Ba4ZrSnTi2O12 (Pmm2) | SevenNet-0 (machine-learned potential) | formation energy: -2.96 eV/atom